monoclinic zirconia in No. 14, Ta_{Zr}-Cl_{O} pair, charge +1, spin 1/2, on the O site with 3 Zr at a mean 2.09 Å, about C1 symmetry, nucleus: Zr with 7 O at 2.05 to 2.26 Å, 3.49 Å from the atom with the most spin
functional: r2SCAN on HSE06 geometries
net spin on the atom (in its Voronoi cell): 0.011 electrons

a-InGaO (In:Ga = 2:1), In atom (with a share of the trapped electrons; neighbours O at 2.05, 2.13, 2.14 and 2.35 Å; nearest metal Ga at 3.27 Å; 1.92 Å from the defect) at an O vacancy (charge 0; the missing O was bonded to 2 In and 1 Ga; nearest metals In at 1.9 Å, In at 2.1 Å, Ga at 2.2 Å, In at 3.6 Å and In at 3.6 Å)
functional: LAK ΔSCF on r2SCAN geometries
remark: not checked against measurements; a learned potential made the glass; it may ionize in a larger cell
core-level In 3d binding-energy shift (relative to its element's mean in the defect-free film): -0.88 eV

a-InGaO (In:Ga = 3:1), In atom (bonded to 5 O; 3.63 Å from the defect) at interstitial H (charge +1; as a hydroxyl; nearest metals In at 2.6 Å, Ga at 2.6 Å, Ga at 2.7 Å, In at 2.9 Å and In at 2.9 Å)
functional: r²SCAN
remark: not checked against measurements; a learned potential made the glass; without the cell's charged background, about 0.2 eV higher per unit of positive charge; with the core hole its sign may differ
initial-state In 1s binding-energy shift (relative to its element's mean in the defect-free film): -0.12 eV
initial-state In 1s binding-energy shift (relative to the same atom without the defect): 0.12 eV

4H-silicon carbide in No. 186, P_{C}-F_{C} pair, 4H polytype, charge +1, spin 1/2, on the quasi-cubic site of C and the quasi-cubic site of C, about C1 symmetry, nucleus: C with 4 Si at 1.87 to 1.89 Å, 4.98 Å from the atom with the most spin
functional: PBEsol on HSE06 geometries
isotropic ¹³C hyperfine coupling a: 29.5 MHz
axial ¹³C hyperfine coupling b (A∥ = a + 2b): 2.47 MHz
net spin on the atom (in its Voronoi cell): 0.028 electrons

hydroxylated (111) facet of bixbyite-structured In2O3 with 3.4 bridged OH groups/nm², band of the bend of OH bonded to Hf and In (mixed with the Hf-O stretch of OH bonded to Hf and In; the lower in wavenumber of 2 such; one mode per cell) at the reacting site after the step O-H* + HfCl4 → O-HfCl3* + HCl, cell area 1.8 nm²
functional: rev-vdW-DF2
remark: such values missed their lab check in r2SCAN+rVV10; noisy force constants; the product may have lower forms
harmonic wavenumber: 497 cm-1

gas-phase dissociation NbF5(OMe2) → NbF4(OMe2) + F
functional: B2GP-PLYP-D3(BJ)//ωB97X-D3(BJ)
remark: not checked against measurements
bond dissociation energy at 0 K: 5.43 eV

cubic TiN (titanium nitride) in No. 225, phosphorus diffusing interstitially, kick-out configuration with P in place of N at the energy minimum, taken at the highest saddle for 3D migration, with 2 N and 2 Ti around P
functional: r²SCAN
remark: rough, from a coarse k-mesh
relaxation volume: 22.2 Å³

Hf–O scission reaction between H3PO4 and a water-solvated hafnium silicate cluster (Hf(OH)3-OSi(OH)3), 3 additional explicit H₂O, etchant at 1 mol L⁻¹, path starting with binding of the new group at the metal center
functional: LC-ωPBE-D3(BJ)/SMD//B3LYP-D4
remark: this method missed its lab check; the metal has fewer neighbors than in many solids, so may react far more easily than its film; the metal may hold too few waters; ωB97M-V's barriers on metals are below measured ones; forms with a further bridge, which can be much lower, were left out
log10 of the Eyring rate per bond in s⁻¹ (25 °C, 1 mol/L of etchant): 2.8

hexagonal Ru (ruthenium) in No. 194, calcium diffusing by the vacancy mechanism, substituting for Ru, as a complex with a vacant Ru site
functional: PBEsol on r2SCAN geometries
remark: the same calculation in r2SCAN missed its lab check on differences between solutes
activation energy of diffusion with equilibrium vacancies: 4.56 eV
activation energy of diffusion at a fixed vacancy concentration: 1.52 eV

bare tungsten (110) substrate, band of the bend of CH bonded to two C and Ru (the 2nd highest in wavenumber of 6 such; one mode per cell) at the reacting site after the step RuCp2 → Ru(C5H5)* + C5H5*, cell area 1.1 nm²
functional: rev-vdW-DF2
remark: not checked against measurements; the product may have lower forms
infrared intensity (per cell, field normal to the surface): 0.0 km/mol

aqueous oxidation of the Si-H bond of Si-H on the dimer of a nine-atom cage cut from Si(100) and capped with H (a cluster model of silicon) by H2O2 with F⁻, 3 extra waters included explicitly, relative to the preassociated etchant at 1 M, multistep oxidation path
functional: LC-ωPBE-D3(BJ)/SMD//B3LYP-D4
remark: this method missed its lab check; the change with temperature is unreliable
log10 of the Eyring rate per bond in s⁻¹ (80 °C, 1 mol/L of preassociated etchant): -11.5

SiH3CH3(a) → SiH2CH3(a) + H(a) on Si-terminated Mo3Si(110) predosed to a coverage of 17.7 F atoms/nm², surface cell area 1.35 nm²
functional: rev-vdW-DF2
remark: not checked against measurements; the surface itself rearranges; the layer rearranges into a higher form than its reference, and a lower one may exist; an adsorbed state may be short-lived
reaction energy (each species adsorbed separately): 1.55 eV

reaction of SiCl4 with HBr to form SiBrCl3 and HCl in the gas phase
functional: ωB97M-V//ωB97X-D3(BJ)
remark: this method missed its lab check on activation energies
activation enthalpy at 298 K (from separated reactants, singlet path): 171.9 kJ/mol

In-Ga-Zn oxide (amorphous, 2:1:3 metal atomic ratio), Ga atom (bonded to 4 O; 2.97 Å from the defect) at an O vacancy (charge +2; the missing O was bonded to 1 Ga and 3 Zn; nearest metals Zn at 2.3 Å, Zn at 2.4 Å, Zn at 2.6 Å, Ga at 3.0 Å and Zn at 3.4 Å)
functional: r²SCAN
remark: such values missed their lab check; a learned potential made the glass
quadrupole coupling C_Q of ⁷¹Ga: 15.1 MHz
field-gradient asymmetry η: 0.69

single palladium adatom at an A-type step, with its square microfacet, on Au(111)
functional: r2SCAN+rVV10
remark: this method missed its lab check on metal adatoms
adsorption energy at the step's foot, from the free atom (negative if bound): -4.077 eV

C in Fd-3m, Tc on C's site, net spin 1 μB at charge 0 and 0 μB at charge -1
functional: HSE
remark: such values missed their lab check
emission width at 0 K (electron capture at charge 0): 0.13 eV
emission width at 0 K (hole capture at charge -1): 0.12 eV

aminated monoclinic HfO2(001) bearing 3.8 μ-NH2 and 3.8 μ-OH per nm², band of the antisymmetric N-H stretch of NH2 bonded to two Hf (2 modes per cell) at the reacting site before the step N-H* + MoO2Cl2 → N-MoO2Cl* + HCl, cell area 1.1 nm²
functional: r2SCAN+rVV10
mean length of the stretching bonds: 1.014 Å
Cartesian force constant between the bond's two atoms (along the bond): 40.9 eV/Å²

zinc-blende cadmium telluride, Sb_{Te} center
functional: DD-RSH-CAM
remark: spin-orbit coupling matters here, and is left out; a lower state may be missing; this method missed its lab check
transition level above valence band (+1/0): 0.21 eV
transition level below conduction band (+1/0): 1.75 eV
transition level above valence band (0/-1): 0.60 eV
transition level below conduction band (0/-1): 1.36 eV
measured: CdTe (F-43m): defect level above the valence band = 280 meV (for Sb, acceptor ionization energy, Te site), defect level above the valence band = 0.29 eV (single crystal, for Sb, acceptor, Sb on Te site, high-temperature Hall effect)

reaction Co(tmeda)Cl2* → CoCl2* + tmeda* on Si-terminated CoSi2(111) precovered with 8.1 H per nm², 1.49 nm² cell, tmeda: tetramethylethylenediamine
functional: r2SCAN+rVV10//rev-vdW-DF2
remark: the same calculation in rev-vdW-DF2 missed its lab check on clean surfaces' barriers; an adsorbed state may be short-lived; it may split as it lands; the layer has a lower arrangement that the search missed
activation barrier from the adsorbed reactant: 0.85 eV

amorphous Ga-Zn oxide (Ga:Zn = 1:5), Zn atom (bonded to 5 O at 1.92 to 2.50 Å), defect-free, quenched sample 7
functional: r2SCAN with semicore states
remark: such values missed their lab check; a learned potential made the glass
quadrupole coupling C_Q of ⁶⁷Zn: 22.2 MHz

additional iridium atom in the amorphous Ga2O3 matrix, charge state 0, averaged over the lowest-energy site in each cell
functional: DD-PBE0 on r2SCAN geometries
remark: not checked against measurements; a learned potential made the glass; charge or spin leaves the guest in some cells; an electronic state is unsure
solution energy (against a free Ir atom): -3.21 eV

perovskite BaTiO3 with 4 La for Ba and 4 Al for Ti in 8 formula units, one quasi-random cell, stress-free, space group Cc, pseudocubic axes a ≤ b ≤ c, single domain at 0 K and fixed strain
functional: r2SCAN+rVV10 with PBEsol's Born charges and ε∞
remark: this method missed its lab check
mean static permittivity: 62.7
static permittivity along a: 53.6
static permittivity along b: 53.6
static permittivity along c: 80.9

hydroxylated (0001) slab of hexagonal La2O3 (OH coverage: 10.0 nm⁻²), surface O atom (bonded to H and 2 La, and to Ti of the adsorbate; 0.1 Å above the adsorbate-free surface's top heavy atom) beside the adsorbed product of the step O-Ti(NMe2)3* + H2O → O-Ti(NMe2)2(OH)* + HNMe2 (earlier: Ti(NMe2)4 binds at O-H and loses NMe2 as HNMe2), adsorbate coverage of 0.83 per nm²
functional: r2SCAN ΔSCF on r2SCAN+rVV10 geometries
remark: its lab check passed, but had no case like this; one of several forms of this termination; the surface is metastable, as it has a lower form; the product may have lower forms; a little less sure, as it converged slowly
core-level O 1s binding energy (from the vacuum level of the adsorbate-free surface, calibrated to one measured line): 534.69 eV

α-cristobalite SiO2(101) with a single-silanol density of 4.9 nm⁻², band of the Hf-N stretch of NH2 bonded to Hf (mixed with the rock of NH2 bonded to Hf; one mode per cell) at the reacting site after the step O-HfI3* + NH3 → O-HfI2(NH2)* + HI (earlier: HfI4 binds at O-H and loses I as HI), cell area 1.6 nm²
functional: GGA-PBEsol
remark: another conformer than in r2SCAN+rVV10; the product may have lower forms
mean length of the stretching bonds: 2.052 Å